## monoclinic HfO2 (space group P2_1/c), tin-tin pair (Sn_Hf–Sn_Hf), charge -1, spin 1/2, about C1 symmetry, nucleus: O with 2 Sn at 2.05 to 2.43 Å and 2 Hf at 2.16 to 2.22 Å, 2.43 Å from the atom with the most spin
r²SCAN on HSE06 geometries results
remark: this charge is never the stable one; in a test radical the isotropic part was over 25% off the all-electron value
isotropic ¹⁷O HFCC: -81.4 MHz
axial component of the ¹⁷O hyperfine tensor, (A∥ − A_iso)/2: -5.00 MHz

## rutile SnO2 (space group P4_2/mnm), zinc at the tin position, charge 0, spin 1, about C2v symmetry, nucleus: O with 2 Sn at 2.03 Å and 1 Zn at 2.08 Å, 2.92 Å from the atom with the most spin, mean of 2 alike
DD-PBE0 on HSE06 geometries results
remark: a lower, rearranged state exists
isotropic ¹⁷O HFCC: -2.28 MHz
axial component of the ¹⁷O hyperfine tensor, (A∥ − A_iso)/2: -1.96 MHz
eQV_zz/h at the ¹⁷O nucleus: 6.12 MHz
spin-up minus spin-down electron count in the atom's Voronoi cell: 0.029 electrons

## rocksalt MgO, lithium-hydrogen pair (Li_Mg–H_i), charge -1, spin 1/2, about C3v symmetry, nucleus: O with 6 Mg at 2.07 to 2.14 Å and 1 H at 2.28 Å, 2.28 Å from the atom with the most spin
PBEsol on HSE06 geometries results
remark: this charge is never the stable one
isotropic ¹⁷O HFCC: -29.8 MHz
axial component of the ¹⁷O hyperfine tensor, (A∥ − A_iso)/2: -6.04 MHz
eQV_zz/h at the ¹⁷O nucleus: 0.07 MHz
spin-up minus spin-down electron count in the atom's Voronoi cell: 0.037 electrons

## beta-Ga2O3 (space group C2/m), fluorine-iron pair (F_O–Fe_Ga), charge 0, spin 2, on the O site with 3 Ga at a mean 1.91 Å and the Ga site with 6 O at a mean 2.00 Å, about C1 symmetry, nucleus: O with 2 Ga at 1.80 to 1.90 Å and 1 Fe at 2.06 Å, 2.06 Å from the atom with the most spin
PBEsol on HSE06 geometries results
isotropic ¹⁷O HFCC: -12.0 MHz
axial component of the ¹⁷O hyperfine tensor, (A∥ − A_iso)/2: -2.04 MHz
eQV_zz/h at the ¹⁷O nucleus: -4.10 MHz
spin-up minus spin-down electron count in the atom's Voronoi cell: 0.075 electrons

## alpha-Al2O3 (space group R-3c), interstitial silver, charge 0, spin 1/2, about C3 symmetry, nucleus: O with 4 Al at 1.78 to 2.10 Å, 1.78 Å from the atom with the most spin, mean of 3 alike
PBEsol on HSE06 geometries results
remark: this charge is never the stable one
isotropic ¹⁷O HFCC: -37.6 MHz
axial component of the ¹⁷O hyperfine tensor, (A∥ − A_iso)/2: -2.58 MHz
eQV_zz/h at the ¹⁷O nucleus: 2.65 MHz
spin-up minus spin-down electron count in the atom's Voronoi cell: 0.019 electrons

## monoclinic ZrO2 (space group P21/c), Mn on Zr's site, charge +2, spin 1/2, about C1 symmetry, nucleus: O with 3 Zr at 2.16 to 2.23 Å, 2.96 Å from the atom with the most spin
r²SCAN on HSE06 geometries results
remark: the ground state is unsure; may be spin-contaminated; in a test radical the isotropic part was over 25% off the all-electron value
isotropic ¹⁷O HFCC: 88.5 MHz
axial component of the ¹⁷O hyperfine tensor, (A∥ − A_iso)/2: 108 MHz

## α-quartz SiO2 (space group P3_221), cadmium at the silicon position, charge +1, spin 3/2, about C1 symmetry, nucleus: O with 1 Si at 1.67 Å and 1 Cd at 2.36 Å, 2.78 Å from the atom with the most spin, mean of 2 alike
HSE06 hybrid DFT results
remark: a lower, rearranged state exists
isotropic ¹⁷O HFCC: -16.1 MHz
axial component of the ¹⁷O hyperfine tensor, (A∥ − A_iso)/2: -43.8 MHz
eQV_zz/h at the ¹⁷O nucleus: -14.5 MHz
EFG asymmetry (Vxx − Vyy)/Vzz: 0.54
spin-up minus spin-down electron count in the atom's Voronoi cell: 0.877 electrons
s contribution to the site's PAW-sphere spin magnetisation: 0.013 electrons

## ordered Hf0.5Zr0.5O2 (space group Pc), fluorine-yttrium pair (F_O–Y_Hf), polar orthorhombic phase, Hf and Zr in alternate (001) planes, charge -1, spin 1/2, on the O site with 1 Hf and 2 Zr at a mean 2.11 Å, about C1 symmetry, nucleus: O with 2 Zr at 2.14 to 2.17 Å and 2 Hf at 2.14 to 2.19 Å, 2.17 Å from the atom with the most spin
DD-PBE0 on HSE06 geometries results
remark: this charge is never the stable one
isotropic ¹⁷O HFCC: -2.60 MHz
axial component of the ¹⁷O hyperfine tensor, (A∥ − A_iso)/2: -6.85 MHz
eQV_zz/h at the ¹⁷O nucleus: -0.75 MHz
spin-up minus spin-down electron count in the atom's Voronoi cell: 0.084 electrons

## α-quartz GeO2, magnesium at the germanium position, charge +2, spin 2, about C1 symmetry, nucleus: O with 2 Ge at 1.72 to 1.75 Å, 4.94 Å from the atom with the most spin
PBEsol on HSE06 geometries results
remark: a lower, rearranged state exists; the ground state is unsure; another electronic state than HSE06's
isotropic ¹⁷O HFCC: 0.24 MHz
axial component of the ¹⁷O hyperfine tensor, (A∥ − A_iso)/2: -4.02 MHz
eQV_zz/h at the ¹⁷O nucleus: -7.42 MHz
spin-up minus spin-down electron count in the atom's Voronoi cell: 0.102 electrons

## B4 ZnO, lithium-lithium pair (Li_Zn–Li_Zn), charge -1, spin 1/2, about C1 symmetry, nucleus: O with 3 Zn at 1.93 to 1.94 Å and 1 Li at 1.95 Å, 3.0 Å from the atom with the most spin
r²SCAN on HSE06 geometries results
remark: in a test radical the isotropic part was over 25% off the all-electron value
isotropic ¹⁷O HFCC: -9.13 MHz
axial component of the ¹⁷O hyperfine tensor, (A∥ − A_iso)/2: -9.71 MHz

## rutile TiO2 (space group P4_2/mnm), molybdenum at the titanium position, charge -1, spin 3/2, about D2h symmetry, nucleus: O with 2 Ti at 1.91 Å and 1 Mo at 2.05 Å, 2.05 Å from the atom with the most spin, mean of 2 alike
DD-PBE0 on HSE06 geometries results
isotropic ¹⁷O HFCC: 3.54 MHz
axial component of the ¹⁷O hyperfine tensor, (A∥ − A_iso)/2: -0.80 MHz
eQV_zz/h at the ¹⁷O nucleus: -1.58 MHz
spin-up minus spin-down electron count in the atom's Voronoi cell: 0.048 electrons

## bixbyite In2O3 (space group Ia-3), iridium at the indium position, charge +3, spin 3/2, on the In site with 6 O at a mean 2.18 Å, about S6 symmetry, nucleus: O with 4 In at 2.09 to 2.29 Å, 4.02 Å from the atom with the most spin, mean of 6 alike
DD-PBE0 on HSE06 geometries results
isotropic ¹⁷O HFCC: -2.43 MHz
axial component of the ¹⁷O hyperfine tensor, (A∥ − A_iso)/2: -1.23 MHz
eQV_zz/h at the ¹⁷O nucleus: -1.77 MHz
spin-up minus spin-down electron count in the atom's Voronoi cell: 0.036 electrons

## cubic Y2O3 (space group Ia-3), copper at the yttrium position, charge -1, spin 1/2, on the Y site with 6 O at a mean 2.28 Å, about C1 symmetry, nucleus: O with 1 Cu at 2.13 Å and 3 Y at 2.24 to 2.34 Å, 2.13 Å from the atom with the most spin
HSE06 hybrid DFT results
isotropic ¹⁷O HFCC: -33.8 MHz
axial component of the ¹⁷O hyperfine tensor, (A∥ − A_iso)/2: -13.4 MHz
eQV_zz/h at the ¹⁷O nucleus: -2.54 MHz
EFG asymmetry (Vxx − Vyy)/Vzz: 0.45
spin-up minus spin-down electron count in the atom's Voronoi cell: 0.077 electrons
s contribution to the site's PAW-sphere spin magnetisation: 0.004 electrons

## hafnon (HfSiO4), titanium at the hafnium position, charge -2, spin 1, about Cs symmetry, nucleus: O with 1 Si at 1.60 Å, 1 Hf at 2.12 Å and 1 Ti at 2.12 Å, 2.12 Å from the atom with the most spin
r²SCAN on HSE06 geometries results
remark: in a test radical the isotropic part was over 25% off the all-electron value
isotropic ¹⁷O HFCC: 2.67 MHz
axial component of the ¹⁷O hyperfine tensor, (A∥ − A_iso)/2: 0.02 MHz